Simulation summary

(100) ordered Cd$_{0.2}$Zn$_{0.8}$S$_{0.2}$Se$_{0.8}$ surface (#119), 8.0 Å film | HSE06 | E$_{surf}$: 0.35 J/m^2
(100) In1 N1 Sr1 surface (#129), 3.8 Å film | vdW-DF2 (remark: doubtful: it includes the strain energy of another functional's geometry) | E$_{surf}$: 0.62 J/m^2
(010) Ba1 Cu1 Se3 Y1 surface (#11), 6.1 Å film | PET-OMat-S (machine-learned potential) | E$_{surf}$: 0.64 J/m^2
(001) La4 Se5 Y1 surface (#87), 9.0 Å film | HSE12s (remark: doubtful: it includes the strain energy of another functional's geometry) | E$_{surf}$: 0.47 J/m^2
(100) Mo1 Pd2 surface (#63), 12.3 Å film | r²SCAN | E$_{surf}$: 2.35 J/m^2
(100) ordered Mg$_{0.5}$Hg$_{0.5}$S surface (#33), 7.1 Å film | HSE06 | E$_{surf}$: 0.34 J/m^2
CaIrO3 (Cmcm), (110) surface, 9.0 Å film | GAM (remark: doubtful: it includes the strain energy of another functional's geometry) | E$_{surf}$: 1.26 J/m^2
(100) Pd1 Rb2 S1 Se1 surface (#44), 3.7 Å film | r²SCAN | E$_{surf}$: 0.56 J/m^2
(110) Ag1 Cs2 F6 Rh1 surface (#225), 9.3 Å film | SevenNet-l3i5 (machine-learned potential) | E$_{surf}$: 0.26 J/m^2
(100) Cu5 Ni2 Pt1 surface (#139), 7.2 Å film | PBEsol | E$_{surf}$: 2.12 J/m^2
(11$\bar{2}$0) Cs2 F6 Pt1 surface (#164), 9.3 Å film | PBEsol | E$_{surf}$: 0.30 J/m^2
(110) P1 Pt1 Ru1 surface (#216), 11.8 Å film | LDA (remark: doubtful: it includes the strain energy of another functional's geometry) | E$_{surf}$: 2.16 J/m^2
(10$\bar{1}$1) Ag2 Ti1 surface (#191), 6.7 Å film | EAM (force field) (remark: doubtful: the reference from which the result counts may be unsound) | E$_{surf}$: 1.05 J/m^2
LaLuO3 (P63/mmc), (11-20) surface, 7.6 Å film | r²SCAN | E$_{surf}$: 1.16 J/m^2
(110) Cr1 V3 surface (#123), 6.2 Å film | PET-OMat-S (machine-learned potential) | E$_{surf}$: 2.64 J/m^2
(11$\bar{2}$0) ordered Cs$_{1.5}$Rb$_{1.5}$Bi surface (#156), 16.1 Å film | PBEsol | E$_{surf}$: 0.20 J/m^2
Ti2In5 (P4/mbm), (100) surface, 5.0 Å film | PBEsol | E$_{surf}$: 1.32 J/m^2
HfFe4Ge2 (P42/mnm), (100) surface, 10.4 Å film | PBEsol | E$_{surf}$: 2.36 J/m^2
(110) Cr1 Mo1 surface (#221), 10.5 Å film | LDA (remark: doubtful: it includes the strain energy of another functional's geometry) | E$_{surf}$: 3.42 J/m^2
(001) Al2 O3 surface (#14), 5.0 Å film | rigid-ion Morse (force field) | E$_{surf}$: 1.84 J/m^2; vs experiment: Al2 O3 (phase not stated): mean surface energy = 0.905 J/m² (face)
MnAuAg (I4mm), (100) surface, 8.3 Å film | r²SCAN (remark: doubtful: it includes the strain energy of another functional's geometry) | E$_{surf}$: 1.32 J/m^2
(010) Au3 Mg2 Y3 Zn1 surface (#38), 6.5 Å film | optB88-vdW (remark: doubtful: it includes the strain energy of another functional's geometry) | E$_{surf}$: 1.53 J/m^2
(110) Ir2 Ta1 Zr1 surface (#123), 4.2 Å film | HSE06 (remark: doubtful: it includes the strain energy of another functional's geometry) | E$_{surf}$: 2.32 J/m^2
(010) Mn1 Pd1 Te4 surface (#12), 6.0 Å film | MACE-MPA-0 (machine-learned potential) | E$_{surf}$: 0.46 J/m^2